Simulation summary

LAK with a full core hole on r²SCAN geometries gives an O atom (neighbours Ga at 1.87 Å (which has 4 O), Ga at 1.88 Å (4 O), In at 2.20 Å (5 O)) in a-InGaZnO4 (low density, 5.24 g/cc) (undefected host, quenched structure no. 8, broadening width 1 eV, energies corrected to reproduce the experimental peak in ZnO) (remark: not checked against measurements; a learned potential made the glass) a X-ray absorption cross-section σ at O K-edge peak 1 of 3 of 1.10 Mb, an O K-edge XAS peak cross-section (peak 2 of 3) of 0.41 Mb and a σ_peak (O K-edge XAS, peak 3 of 3) of 0.38 Mb.